crystal & case & functional & remark & Gibbs energy rise at 25 °C (between the two points that set ωB97M-V's barrier) [kJ/mol] \\
\hline
splitting of the silicon model compound SiH(SiH3)(OH)-SiH3 at the Si-Si bond by HF in water & associative pathway, 3 additional explicit waters, etchant concentration 1 mol/L & B3LYP-D4/C-PCM & this method missed its lab check & 103.3 \\
aqueous SiH(SiH3)2-H + OH⁻ reaction (Si-H cleavage, Si cluster model) & no further explicit waters, etchant at 1 mol/L, associative path & B3LYP-D4/C-PCM & this method missed its lab check; with so few waters the separated reactants lie too high, so the etchant seems too reactive & 43.8 \\
attack by H2O2, with retention of its O–O bond, that ruptures the Si–O bond of a Si(OH)3-OSiH3 cluster representing SiO2 in aqueous medium & associative pathway, 3 additional explicit waters, etchant concentration 1 mol/L & B3LYP-D4/C-PCM & this method missed its lab check & 98.4 \\
aq. HO2⁻ oxidation of Si(SiH3)(OH)2-SiH3 (Si-Si bond, Si cluster model) & with 3 extra water molecules treated explicitly, 1 mol L⁻¹ etchant, oxidation via a multistep mechanism & B3LYP-D4/C-PCM & this method missed its lab check & 44.8 \\